Calculated properties

We ran r2SCAN-D4//ωB97X-D3(BJ) on the gas-phase dissociative electron attachment e⁻ + Zr(vinyl)(NMe2)3 → Zr(vinyl)(NMe2)2⁻ + NMe2 (remark: not checked against measurements) and found that its 0 K thermochemical threshold energy is 3.40 eV.
When the gas-phase dissociative electron attachment e⁻ + YCl2(NMe2) → YCl2 + NMe2⁻ is calculated with r2SCAN-D4//ωB97X-D3(BJ) (remark: not checked against measurements), the 0 K thermochemical threshold energy is 3.21 eV.
When the gas-phase ion-pair formation e⁻ + Cr(CO)4(NMe3) → Cr(CO)3(NMe3)⁻ + CO⁺ + e⁻ is calculated with r2SCAN-D4//ωB97X-D3(BJ) (remark: not checked against measurements; the double hybrid and the other functionals disagree), the 0 K thermochemical threshold energy is 14.72 eV.
When the gas-phase dissociative electron attachment e⁻ + SiCl2(OtBu) → SiCl(OtBu)⁻ + Cl is calculated with CCSD(T)//ωB97X-D3(BJ) (remark: not checked against measurements), the 0 K thermochemical threshold energy is 2.30 eV.
When the gas-phase dissociative electron attachment e⁻ + B(iPr)3 → B(iPr)2 + iPr⁻ is calculated with PBE0-D3(BJ)//ωB97X-D3(BJ) (remark: not checked against measurements), the 0 K thermochemical threshold energy is 4.30 eV.
We ran PBE0-D3(BJ)//ωB97X-D3(BJ) on the gas-phase dissociative electron attachment e⁻ + BBr3(NHMe2) → BBr3⁻ + HNMe2 (remark: not checked against measurements) and found that its 0 K thermochemical threshold energy is 0.51 eV.
We ran CCSD(T)//ωB97X-D3(BJ) on the gas-phase dissociative ionization e⁻ + Cu(allyl)2 → Cu(allyl)⁺ + allyl + 2 e⁻ (remark: not checked against measurements) and found that its 0 K thermochemical threshold energy is 9.01 eV.
When the gas-phase ion-pair formation e⁻ + BMe2(NiPr2) → BMe(NiPr2)⁺ + CH3⁻ + e⁻ is calculated with PBE0-D3(BJ)//ωB97X-D3(BJ) (remark: not checked against measurements), the 0 K thermochemical threshold energy is 9.40 eV.
When O⁻ loss from gaseous WOCl₄(py) upon electron attachment to leave WCl₄(py) (py: pyridine) is calculated with r2SCAN-D4//ωB97X-D3(BJ) (remark: not checked against measurements), the 0 K thermochemical threshold energy is 4.60 eV.
When the gas-phase dissociative ionization e⁻ + MgCp(tBu) → Mg(tBu)⁺ + Cp + 2 e⁻ is calculated with PBE0-D3(BJ)//ωB97X-D3(BJ) (remark: not checked against measurements), the 0 K thermochemical threshold energy is 9.68 eV.
We ran B2GP-PLYP-D3(BJ)//ωB97X-D3(BJ) on the gas-phase dissociative electron attachment e⁻ + Te(NHMe)(NEtMe) → Te(NEtMe) + NHMe⁻ (remark: not checked against measurements) and found that its 0 K thermochemical threshold energy is 1.59 eV.
We ran ωB97M-V//ωB97X-D3(BJ) on the gas-phase dissociative electron attachment e⁻ + P(NEt2)2(OH) → P(NEt2)2⁻ + OH (remark: not checked against measurements) and found that its 0 K thermochemical threshold energy is 3.57 eV.
When the gas-phase ion-pair formation e⁻ + LaCl2(OSiMe3) → LaCl2⁺ + OSiMe3⁻ + e⁻ is calculated with PBE0-D3(BJ)//ωB97X-D3(BJ) (remark: not checked against measurements), the 0 K thermochemical threshold energy is 8.76 eV.
We ran CCSD(T)//ωB97X-D3(BJ) on the W(CO)₂(N₂)⁺ + CO + 2e⁻ channel in electron ionization of gas-phase W(CO)₃(N₂) (remark: not checked against measurements; a large triples correction) and found that its 0 K thermochemical threshold energy is 9.97 eV.
We ran B2GP-PLYP-D3(BJ)//ωB97X-D3(BJ) on the gas-phase dissociative ionization e⁻ + ZrPh(OMe)3 → Zr(OMe)3 + Ph⁺ + 2 e⁻ (remark: not checked against measurements) and found that its 0 K thermochemical threshold energy is 11.79 eV.
We ran B2GP-PLYP-D3(BJ)//ωB97X-D3(BJ) on the gas-phase dissociative ionization e⁻ + Hf(NHMe)(NMe2)3 → Hf(NMe2)3 + NHMe⁺ (rearranged) + 2 e⁻ (remark: not checked against measurements) and found that its 0 K thermochemical threshold energy is 10.31 eV.
When the gas-phase ion-pair formation e⁻ + MgCp(NHtBu) → MgCp⁻ + NHtBu⁺ (rearranged) + e⁻ is calculated with ωB97M-V//ωB97X-D3(BJ) (remark: not checked against measurements), the 0 K thermochemical threshold energy is 7.26 eV.
We ran r2SCAN-D4//ωB97X-D3(BJ) on the gas-phase dissociative ionization e⁻ + FeCpMe(CO)2 → FeCp(CO)2 + CH3⁺ + 2 e⁻ (remark: not checked against measurements) and found that its 0 K thermochemical threshold energy is 11.89 eV.
We ran B2GP-PLYP-D3(BJ)//ωB97X-D3(BJ) on the gas-phase dissociative ionization e⁻ + CoCp(C4H6) → CoCp⁺ + 1,3-C4H6 + 2 e⁻ (ligand: butadiene) (remark: not checked against measurements) and found that its 0 K thermochemical threshold energy is 10.40 eV.
We ran PBE0-D3(BJ)//ωB97X-D3(BJ) on the gas-phase ion-pair formation e⁻ + MgCp(tBu) → Mg(tBu)⁺ + Cp⁻ + e⁻ (remark: not checked against measurements) and found that its 0 K thermochemical threshold energy is 7.95 eV.
We ran r2SCAN-D4//ωB97X-D3(BJ) on the gas-phase dissociative electron attachment e⁻ + S(NEt2)2 → S(NEt2)⁻ + NEt2 (remark: not checked against measurements) and found that its 0 K thermochemical threshold energy is 0.54 eV.
When the gas-phase dissociative electron attachment e⁻ + ScCl3(thf) → ScCl2(thf)⁻ (as loosely held pieces) + Cl (thf: tetrahydrofuran) is calculated with PBE0-D3(BJ)//ωB97X-D3(BJ) (remark: not checked against measurements), the 0 K thermochemical threshold energy is 5.08 eV.
When the gas-phase dissociative electron attachment e⁻ + IrCp(vtms) → Ir(vtms) + Cp⁻ (vtms: vinyltrimethylsilane) is calculated with r2SCAN-D4//ωB97X-D3(BJ) (remark: not checked against measurements), the 0 K thermochemical threshold energy is 2.46 eV.
When the gas-phase dissociative ionization e⁻ + LaH(NMe2)2 → La(NMe2)2 + H⁺ + 2 e⁻ is calculated with B2GP-PLYP-D3(BJ)//ωB97X-D3(BJ) (remark: not checked against measurements), the 0 K thermochemical threshold energy is 16.36 eV.